Simulation summary

amorphous InGaZnO_x (In/Ga/Zn molar ratio 1/1/4), O atom (neighbours Ga at 1.85 Å (which has 4 O), Zn at 1.99 Å (4 O), Zn at 2.06 Å (4 O), Zn at 2.40 Å (4 O); 2.82 Å from the defect) at an O vacancy (charge 0; the missing O was bonded to 2 Ga and 1 Zn; nearest metals Ga at 1.4 Å, Ga at 1.6 Å, Zn at 1.7 Å, Ga at 3.1 Å and Ga at 3.5 Å) by HSE06 ΔSCF on r2SCAN geometries (remark: not checked against measurements; a learned potential made the glass) => core-level O 1s binding-energy shift (relative to its element's mean in the defect-free film) 0.00 eV
a-InGaZnO4 model prepared by cooling at 3 K/ps, O atom (neighbours Zn at 1.88 Å (which has 4 O), Ga at 1.93 Å (5 O), Zn at 1.93 Å (4 O)), defect-free, melt-quenched sample 3 by HSE06 ΔSCF on r2SCAN geometries (remark: not checked against measurements; a learned potential made the glass) => core-level O 1s binding-energy shift (relative to its element's mean in the defect-free film) -0.46 eV
hydroxylated α-Al2O3(0001), with 15.3 bridging OH per nm², O atom (in C2H6AlO3; bonded to 2 O) of the adsorbed product of the step O-AlMe2* + O3 → O-AlMe(OOOMe)* (earlier: AlMe3 monomer binds at O-H and loses Me as CH4), coverage 0.73 per nm² by r2SCAN ΔSCF on r2SCAN+rVV10 geometries (remark: not checked against measurements; the product may have lower forms; less sure, as electrons probably drifted into a level that the hole pulls down) => core-level O 1s binding-energy shift (relative to O bonded to 2 O in gaseous O3) -8.79 eV, final-state (screening) part of the O 1s shift (relative to O bonded to 2 O in gaseous O3) -2.36 eV
amorphous In-Ga-Zn oxide (In:Ga:Zn = 1:2:1), O atom (neighbours Ga at 1.85 Å (which has 4 O), Ga at 1.96 Å (5 O), Zn at 2.08 Å (5 O), In at 2.19 Å (5 O)), defect-free, quenched sample 2 by HSE06 ΔSCF on r2SCAN geometries (remark: not checked against measurements; a learned potential made the glass) => core-level O 1s binding-energy shift (relative to its element's mean in the defect-free film) 0.33 eV
cubic Y2O3 [Ia-3], vacancy of O next to interstitial H, charge -1, atom: O with 4 Y at 2.21 to 2.29 Å, 2.5 Å from the defect by PBEsol ΔSCF on r2SCAN geometries (remark: such values missed their lab check) => core-level O 1s binding-energy shift (relative to the perfect crystal) -0.34 eV
amorphous HfO2 bearing 6.7 OH groups per square nanometer, O atom (in C5HF6O2; bonded to C; accepting an H bond from O) of reacted hexafluoroacetylacetone (enol) (split into C5HF6O2 (on Hf) and H (on O)), adsorption density 0.84 nm⁻² by HSE06 ΔSCF on r2SCAN+rVV10 geometries (remark: not checked against measurements; one small patch, and a learned potential made the glass; other products may be lower) => core-level O 1s binding-energy shift (relative to O bonded to C in gaseous Hhfac) -2.53 eV
amorphous oxide of In and Zn in the atomic ratio 1:1, O atom (of a hydroxyl; neighbours In at 2.12 Å (which has 5 O), In at 2.16 Å (5 O), Zn at 2.46 Å (5 O); H at 1.040 Å; 1.04 Å from the defect) at interstitial H (charge +1; as a hydroxyl; nearest metals Zn at 2.4 Å, In at 2.5 Å, Zn at 2.6 Å, In at 2.7 Å and Zn at 2.7 Å) by HSE06 ΔSCF on r2SCAN geometries (remark: a learned potential made the glass; includes a lasting rearrangement of the glass; without the cell's charged background, about 0.2 eV higher per unit of positive charge) => core-level O 1s binding-energy shift (relative to its element's mean in the defect-free film) 0.71 eV
bare Pnma-NiSi(010) (shortest cell edge along b), O atom (bonded to Mo, and to Si of the surface; one of 2 alike) of intact adsorbed MoO2Cl2, adsorption density 0.89 nm⁻² by RPBE ΔSCF on r2SCAN+rVV10 geometries (remark: not checked against measurements; the thin slab distorts; the surface is metastable, as it has a lower form) => core-level O 1s binding-energy shift (relative to O bonded to Mo in gaseous MoO2Cl2, after adding the adsorbate-free surface's work function) -3.65 eV
anatase TiO2 [#141], H_i-Y_Ti associate, charge 0, atom: O with 1 H at 0.97 Å, 2 Ti at 2.15 to 2.16 Å and 1 Y at 2.29 Å, 1.0 Å from the defect by HSE06 ΔSCF on r2SCAN geometries (remark: such values missed their lab check) => core-level O 1s binding-energy shift (relative to the perfect crystal) 1.48 eV
amorphous InGaZnO_x (In/Ga/Zn molar ratio 2/2/1), O atom (neighbours Ga at 1.88 Å (which has 4 O), In at 2.09 Å (5 O), In at 2.18 Å (6 O)), defect-free, melt-quenched sample 1 by LAK ΔSCF on r2SCAN geometries (remark: not checked against measurements; a learned potential made the glass) => core-level O 1s binding-energy shift (relative to its element's mean in the defect-free film) 0.22 eV
monoclinic HfZrO4 [#7], Ti_Hf center, polar orthorhombic phase, Hf and Zr in alternate (001) planes, charge 0, atom: O with 1 Hf at 2.08 Å, 2 Zr at 2.09 to 2.21 Å and 1 Ti at 2.41 Å, 2.4 Å from the defect by r2SCAN ΔSCF (remark: such values missed their lab check) => core-level O 1s binding-energy shift (relative to the same site in the perfect crystal) -0.34 eV, core-level O 1s binding-energy shift (relative to the mean over O's sites in the perfect crystal) -0.11 eV, initial-state part of the O 1s shift (relative to the same site in the perfect crystal) -0.22 eV, final-state (screening) part of the O 1s shift (relative to the same site in the perfect crystal) -0.12 eV
(101) face of alpha-cristobalite SiO2 carrying 4.9 hydroxyls per square nanometre as single silanols, O atom (in C8H13HfO; bonded to C and Hf; accepting an H bond from O) of the adsorbed product of the step O-H* + Hf(MeCp)2Me(OMe) → O-Hf(MeCp)Me(OMe)* + MeCpH, adsorption density 0.61 nm⁻² by r2SCAN ΔSCF on r2SCAN+rVV10 geometries (remark: not checked against measurements; the product may have lower forms) => core-level O 1s binding-energy shift (relative to O bonded to C and Hf in gaseous Hf(MeCp)2Me(OMe)) 0.78 eV, initial-state part of the O 1s shift (relative to O bonded to C and Hf in gaseous Hf(MeCp)2Me(OMe)) 1.27 eV, final-state (screening) part of the O 1s shift (relative to O bonded to C and Hf in gaseous Hf(MeCp)2Me(OMe)) -0.49 eV
monoclinic HfO2(010) film with Mo(110) top and bottom electrodes and 5.6 × 10¹⁴ cm⁻² of extra oxygen, O atom (bonded to 4 Hf at 2.12 to 2.24 Å; 4.3 Å into the monoclinic HfO2(010) from the electrode's outer plane) in a stack by LAK ΔSCF on r2SCAN geometries (remark: atoms' shifts narrowly missed their lab check; one small model of the interface; the shift's zero is unsure by a few tenths of an eV) => core-level O 1s binding-energy shift (relative to the mean line 3 to 5.5 Å from the metal in the monoclinic HfO2(010)) 0.06 eV
amorphous InGaZnO_x (In/Ga/Zn molar ratio 2/1/3), O atom (neighbours Zn at 1.95 Å (which has 4 O), Zn at 2.02 Å (4 O), In at 2.14 Å (5 O), In at 2.35 Å (5 O)), defect-free, melt-quenched sample 2 by HSE06 ΔSCF on r2SCAN geometries (remark: not checked against measurements; a learned potential made the glass) => core-level O 1s binding-energy shift (relative to its element's mean in the defect-free film) 0.36 eV
amorphous InGaZnO_x (In/Ga/Zn molar ratio 1/4/1), O atom (neighbours Ga at 1.86 Å (which has 4 O), Ga at 1.88 Å (4 O), Zn at 1.99 Å (3 O); 2.93 Å from the defect) at an O vacancy holding one H (charge +1; as H on metal; the missing O was bonded to 1 In and 2 Ga; nearest metals Zn at 2.0 Å, In at 2.3 Å, Ga at 2.7 Å, Ga at 3.1 Å and Ga at 3.4 Å) by HSE06 ΔSCF on r2SCAN geometries (remark: not checked against measurements; a learned potential made the glass; includes a lasting rearrangement of the glass; without the cell's charged background, about 0.2 eV higher per unit of positive charge) => core-level O 1s binding-energy shift (relative to its element's mean in the defect-free film) 0.34 eV
(100)-oriented Si0.5Ge0.5 with a bare surface (tilted dimers, p(2×2) superstructure), O atom (in ClMoO2; bonded to Mo) of reacted MoO2Cl2 (split into ClMoO2 (on Ge and Si) and Cl (on Si)), adsorption density 0.82 nm⁻² by HSE06 ΔSCF on r2SCAN+rVV10 geometries (remark: not checked against measurements; one random arrangement of the alloy; other products may be lower; less sure, as electrons probably drifted into a level that the hole pulls down) => core-level O 1s binding-energy shift (relative to O bonded to Mo in gaseous MoO2Cl2) -2.65 eV
rock-salt MgO, V_O-F_O associate, charge +1, atom: O with 6 Mg at 2.08 to 2.14 Å, 3.0 Å from the defect by PBEsol ΔSCF on r2SCAN geometries (remark: such values missed their lab check) => core-level O 1s binding-energy shift (relative to the perfect crystal) 0.34 eV
amorphous Al2O3 film on a β-Ga2O3(-201) substrate, O atom (bonded to 3 Al at 1.77 to 1.93 Å; 3.1 Å from the defect's centre; 3.2 Å into the amorphous Al2O3 from the interface) at an O vacancy with added F (charge +1; 0.9 Å into the amorphous Al2O3 from the interface) in a stack by HSE06 ΔSCF (remark: atoms' shifts narrowly missed their lab check; one small model of the interface; the glass has partly ordered) => core-level O 1s binding-energy shift (relative to the same atom without the defect) 0.67 eV
clean Rh(111), O atom (in C8H10O2Ru; bonded to C; one of 2 alike) of the adsorbed product of the step Ru(dmbd)(CO)3 → Ru(dmbd)(CO)2* + CO* (dmbd = 2,3-dimethylbutadiene), adsorption density 1.01 nm⁻² by RPBE ΔSCF on r2SCAN+rVV10 geometries (remark: not checked against measurements; the product may have lower forms) => core-level O 1s binding-energy shift (relative to O bonded to C in gaseous Ru(dmbd)(CO)3, after adding the adsorbate-free surface's work function) -3.10 eV
amorphous oxide of In and Ga in the atomic ratio 1:1, O atom (neighbours Ga at 1.89 Å (which has 4 O), Ga at 1.92 Å (5 O), Ga at 2.08 Å (5 O), In at 2.30 Å (6 O); 2.45 Å from the defect) at an O vacancy holding two H (charge 0; as two H on metals; the missing O was bonded to 1 In and 2 Ga; nearest metals Ga at 1.9 Å, Ga at 2.0 Å, In at 2.2 Å, In at 3.2 Å and Ga at 3.2 Å) by HSE06 ΔSCF on r2SCAN geometries (remark: not checked against measurements; a learned potential made the glass) => core-level O 1s binding-energy shift (relative to its element's mean in the defect-free film) 0.38 eV
amorphous InGaZnO_x (In/Ga/Zn molar ratio 1/3/6), O atom (neighbours Ga at 1.82 Å (which has 4 O), Ga at 1.83 Å (4 O), Zn at 2.17 Å (5 O); 2.45 Å from the defect) at interstitial H (charge -1; as H on metal; nearest metals Ga at 1.6 Å, Zn at 1.9 Å, Zn at 2.6 Å, Ga at 2.7 Å and Ga at 3.1 Å) by LAK ΔSCF on r2SCAN geometries (remark: not checked against measurements; a learned potential made the glass; usually not the lowest form at this charge; without the cell's charged background, about 0.2 eV higher per unit of positive charge) => core-level O 1s binding-energy shift (relative to its element's mean in the defect-free film) -0.33 eV
orthorhombic Hf0.5Zr0.5O2(100) on amorphous SiO2, O atom (bonded to 2 Si at 1.60 to 1.63 Å with an angle of 139°; 2.0 Å into the amorphous SiO2 from the interface) in a stack by PBEsol ΔSCF on HSE06 geometries (remark: atoms' shifts narrowly missed their lab check; one small model of the interface; the alloy is an ordered stand-in; includes this model's interface dipole) => core-level O 1s binding-energy shift (relative to the mean line inside the orthorhombic Hf0.5Zr0.5O2) 1.07 eV, initial-state part of the O 1s shift (relative to the mean line inside the orthorhombic Hf0.5Zr0.5O2) -0.40 eV, final-state (screening) part of the O 1s shift (relative to the mean line inside the orthorhombic Hf0.5Zr0.5O2) 1.47 eV
HfO2/In-terminated InP(001), O atom (bonded to 3 Hf at 2.03 to 2.29 Å; 2.2 Å into the amorphous HfO2 from the interface) in a stack by PBEsol ΔSCF on HSE06 geometries (remark: atoms' shifts narrowly missed their lab check; one small model of the interface) => core-level O 1s binding-energy shift (relative to the mean line inside the amorphous HfO2) -0.17 eV, initial-state part of the O 1s shift (relative to the mean line inside the amorphous HfO2) -0.06 eV, final-state (screening) part of the O 1s shift (relative to the mean line inside the amorphous HfO2) -0.11 eV
amorphous In-Ga-Zn oxide (In:Ga:Zn = 3:1:2), O atom (of a hydroxyl; neighbours Ga at 1.89 Å (which has 4 O), In at 2.13 Å (5 O); H at 0.977 Å; 0.98 Å from the defect) at interstitial H (charge -1; as a hydroxyl; nearest metals Ga at 2.4 Å, In at 2.6 Å, In at 2.7 Å, Zn at 3.3 Å and In at 3.6 Å) by r2SCAN ΔSCF (remark: a learned potential made the glass; it may ionize in a larger cell; metals trap two of the electrons, and in HSE06 such forms are almost never as stable as charge +1; without the cell's charged background, about 0.2 eV higher per unit of positive charge) => core-level O 1s binding-energy shift (relative to its element's mean in the defect-free film) 1.58 eV
amorphous oxide of In and Ga in the atomic ratio 1:2, hydroxyl's O at interstitial H (charge -1; with two electrons trapped on metals) by HSE06 ΔSCF on r2SCAN geometries (remark: a learned potential made the glass; without the cell's charged background, about 0.2 eV higher per unit of positive charge; some sites may ionize in a larger cell; most sites include a lasting rearrangement of the glass; most sites are probably less stable than at charge +1) => core-level O 1s binding-energy shift (relative to its element's mean in the defect-free film, mean over 8 sites) 0.75 eV, core-level O 1s binding-energy shift (relative to its element's mean in the defect-free film, lowest of 8 sites) 0.19 eV, core-level O 1s binding-energy shift (relative to its element's mean in the defect-free film, highest of 8 sites) 1.66 eV
amorphous InGaZnO_x (In/Ga/Zn molar ratio 3/1/1), O atom (neighbours Ga at 1.81 Å (which has 4 O), In at 2.07 Å (5 O), In at 2.14 Å (6 O)), defect-free, melt-quenched sample 2 by r2SCAN ΔSCF (remark: not checked against measurements; a learned potential made the glass) => core-level O 1s binding-energy shift (relative to its element's mean in the defect-free film) 0.39 eV
Ir(111) with one fcc-bound O atom per four top-layer Ir atoms (2×2 periodicity), O atom (bonded to O, and to 2 Ir of the surface) of intact adsorbed O2, adsorption density 0.98 nm⁻² by r2SCAN ΔSCF on r2SCAN+rVV10 geometries (remark: not checked against measurements) => core-level O 1s binding-energy shift (relative to O bonded to 2 H in gaseous H2O, after adding the adsorbate-free surface's work function) -2.94 eV, initial-state part of the O 1s shift (relative to O bonded to 2 H in gaseous H2O, after adding the adsorbate-free surface's work function) 3.64 eV, final-state (screening) part of the O 1s shift (relative to O bonded to 2 H in gaseous H2O, after adding the adsorbate-free surface's work function) -6.58 eV
o-HfO2(100) on a-SiO2, added O atom (bonded to 2 Si at 1.60 Å with an angle of 136°; 6.1 Å into the amorphous SiO2 from the interface) at interstitial O (charge 0; 6.2 Å into the amorphous SiO2 from the interface) in a stack by r2SCAN ΔSCF on HSE06 geometries (remark: atoms' shifts narrowly missed their lab check; one small model of the interface; includes this model's interface dipole) => core-level O 1s binding-energy shift (relative to the mean line inside the orthorhombic HfO2 without the defect) 2.08 eV
monoclinic-phase HfO2(001) capacitor with TaC(001) electrodes, O atom (bonded to 2 Hf at 1.92 to 1.96 Å with an angle of 110°; 2.4 Å into the monoclinic HfO2(001) from the electrode's outer plane) in a stack by PBEsol ΔSCF on r2SCAN geometries (remark: atoms' shifts narrowly missed their lab check; one small model of the interface; the shift's zero is unsure by a few tenths of an eV) => core-level O 1s binding-energy shift (relative to the mean line 3 to 5.5 Å from the metal in the monoclinic HfO2(001)) -0.89 eV, initial-state part of the O 1s shift (relative to the mean line 3 to 5.5 Å from the metal in the monoclinic HfO2(001)) -0.76 eV, final-state (screening) part of the O 1s shift (relative to the mean line 3 to 5.5 Å from the metal in the monoclinic HfO2(001)) -0.13 eV
amorphous In-Zn oxide (In:Zn = 1:5), O atom (neighbours Zn at 1.99 Å (which has 4 O), Zn at 2.03 Å (4 O), Zn at 2.06 Å (3 O), Zn at 2.15 Å (4 O), Zn at 2.41 Å (4 O); 3.36 Å from the defect) at an O vacancy holding one H (charge +1; as H on metal; the missing O was bonded to 4 Zn; nearest metals Zn at 2.0 Å, Zn at 2.1 Å, Zn at 2.2 Å, Zn at 2.6 Å and Zn at 3.6 Å) by r2SCAN ΔSCF (remark: not checked against measurements; a learned potential made the glass; includes a lasting rearrangement of the glass; without the cell's charged background, about 0.2 eV higher per unit of positive charge) => core-level O 1s binding-energy shift (relative to its element's mean in the defect-free film) 0.16 eV
amorphous HfO2 and amorphous SiO2 between TiN(001) electrodes with 1.7 more O per nm², O atom (bonded to 3 Hf at 2.06 to 2.15 Å; 3.6 Å from the defect's centre; 4.5 Å into the amorphous HfO2 from the electrode's outer plane) at Ti on Hf's site (2.1 Å into the amorphous HfO2 from the electrode's outer plane) in a stack by LAK ΔSCF on r2SCAN geometries (remark: atoms' shifts narrowly missed their lab check; one small model of the interface; includes a wider rearrangement of the stack) => core-level O 1s binding-energy shift (relative to the same atom without the defect) 0.39 eV
In2O3 with an amorphous structure, O atom (neighbours In at 2.08 Å (which has 5 O), In at 2.09 Å (6 O), In at 2.21 Å (5 O); 3.61 Å from the defect) at an O vacancy (charge 0; the missing O was bonded to 3 In; nearest metals In at 1.9 Å, In at 2.4 Å, In at 3.1 Å, In at 3.7 Å and In at 3.8 Å) by r2SCAN ΔSCF (remark: not checked against measurements; a learned potential made the glass; the structure isn't a minimum in HSE06; it may ionize in a larger cell; includes a lasting rearrangement of the glass) => core-level O 1s binding-energy shift (relative to its element's mean in the defect-free film) -0.34 eV